First-principles data

SiH2Cl2* → SiH2Cl* + Cl* on Br-precovered, Si-terminated NbSi2(10-12) (6.5 Br/nm²), lateral cell area: 1.53 nm²
functional: optB88-vdW//rev-vdW-DF2
remark: the same calculation in rev-vdW-DF2 missed its lab check on clean surfaces' barriers; the surface itself rearranges; an adsorbed state may be short-lived; the layer rearranges into a higher form than its reference, and a lower one may exist; only an estimate, as no saddle converged
barrier height from the adsorbed reactant to the transition state: 1.43 eV

a Ge vacancy near the interface of HfO2 on Ge(001), 3.2 Å into the Ge from interface 1, the upper (001) face of Ge against HfO2, at a site bonded to 4 Ge
functional: hybrid DFT (HSE06)
remark: one site in one model; one charge is only metastable; includes a wider rearrangement of the stack; an unsure charge correction; this method missed its lab check
ε(+3/+2) − E_VBM, a-HfO2: 1.83 eV
CTL (+3/+2) depth below the a-HfO2 CBM: 3.72 eV
Et − Ev (+1/0), Ge: 0.98 eV
trap depth below the Ge conduction band, +1/0 transition: -0.31 eV
ε(+1/0) − E_VBM, a-HfO2: 2.83 eV
CTL (+1/0) depth below the a-HfO2 CBM: 2.73 eV

individual Ta atom on the (0001) surface of Zr
functional: r2SCAN+rVV10
remark: this method missed its lab check on metal adatoms; the slab's magnetism may be an artefact
energy change on adsorbing an isolated atom on the surface (negative if bound): -5.740 eV

GaN (gallium nitride), Si–N defect pair (Si_Ga–N_i), charge +1, Cs symmetry, local vibrational mode: the 4th highest of 11
functional: DFT (r2SCAN)
remark: may lie within the host's longitudinal optical band
normalised kinetic energy distribution (KED) weight in the mode for a neighbouring N atom 1.35 Å away from the defect's N: 0.32
fractional contribution to the mode's kinetic energy from the larger contributor of 2 nitrogen atoms 1.78 Å from the defect's silicon: 0.19
KE(defect Si)/KE(mode): 0.14
fractional contribution to the mode's kinetic energy from the smaller contributor of 2 nitrogen atoms 1.78 Å from the defect's silicon: 0.13